Formula & Space group & Theory & V/N [Å^3/atom] \\
\hline
Hf1 Pt6 Sc1 & P4/mmm & GGA-PBEsol & 15.6 \\